Calculated properties

compound & space group & functional & ε$_{1}$ at 633 nm & ε″(633 nm) \\
\hline
La$_{2}$Pt$_{6}$Sn & #12 & r2SCAN meta-GGA & -2.0 & 22 \\